DFT results

Task: estimate the r²SCAN+rVV10 result for CdAu2Br8 (space group C2/c).
Answer: nearest neighbours (Au–Br) 2.43 Å and nearest neighbours (Cd–Br) 2.76 Å